First-principles data

r2SCAN-D4//ωB97X-D3(BJ) run on gas-phase dissociative electron attachment e⁻ + SiH(NsBu2) → Si(NsBu2)⁻ + H (remark: not checked against measurements; a ground state's spin is unsure) finished: minimum energy thermochemically required for the reaction at 0 K = 2.72 eV
PBE0-D3(BJ)//ωB97X-D3(BJ) run on gas-phase ion-pair formation e⁻ + Ti(vinyl)Cl3 → Ti(vinyl)Cl2⁺ + Cl⁻ + e⁻ (remark: not checked against measurements) finished: minimum energy thermochemically required for the reaction at 0 K = 8.31 eV